DFT results

When ZnMg3O4 in R-3m is calculated with PW91 (remark: doubtful: it includes the strain energy of another functional's geometry), the E_f is -2.46 eV/atom.
We ran PBE on Si4CGe3 in Amm2 and found that its E_f is 0.27 eV/atom.
We ran PBE on a sheet of indium monochloride (InCl) and found that its E_f is -0.84 eV/atom.
When SnSb2Se2Te2 in R3m is calculated with LDA, the E_f is -0.21 eV/atom.
We ran MACE-MPA-0 (machine-learned potential) on NbTaHfC3 in P3m1 and found that its E_f is -0.77 eV/atom.
We ran rSCAN on MgCu2-type Al2Ca (remark: doubtful: it includes the strain energy of another functional's geometry) and found that its E_f is -0.38 eV/atom. Measurements on it find a formation enthalpy of -100 kJ/mol, or -0.346 eV/atom.
We ran PW91 on Co4GeSi in P-6m2 and found that its E_f is -0.16 eV/atom.
We ran SevenNet-0 (machine-learned potential) on Mo2WRu in Fm-3m and found that its E_f is -0.02 eV/atom.
We ran SevenNet-l3i5 (machine-learned potential) on CrTiN2 in P-6m2 and found that its E_f is -0.96 eV/atom.
We ran PBE on Bi3Pt2Sb in P21 (remark: doubtful: it includes the strain energy of another functional's geometry) and found that its E_f is -0.27 eV/atom.
When SnGeSi2O8 in P3m1 is calculated with r2SCAN, the E_f is -2.18 eV/atom.
When Hg3S2Se in C2 is calculated with PBE+D3 (remark: doubtful: it includes the strain energy of another functional's geometry), the E_f is -0.35 eV/atom.
We ran PBE+U on V4Sr3BaO12 in P4/mmm and found that its E_f is -2.88 eV/atom.
When Ti3C2 MXene in P63/mmc is calculated with PBEsol (remark: doubtful: it includes the strain energy of another functional's geometry), the E_f is -0.76 eV/atom.
We ran PBEsol on NbTaHf2C4 in C2/m and found that its E_f is -0.88 eV/atom.
We ran optB88-vdW on rock salt zirconium(III) nitride and found that its E_f is -2.02 eV/atom. Measurements on it find a formation enthalpy of -365.5 kJ/mol (B1).